trigonal AsAuSn (space group P3m1), Bi_{Sn}, substitution level 1/9
functional: MACE-MPA-0 (machine-learned potential)
substitution energy: 0.14 eV

tetragonal FePt₃ (space group P4/mmm), Hf_{Fe}, substitution level 1/8
functional: DFT (r2SCAN)
remark: doubtful
substitution energy: -3.31 eV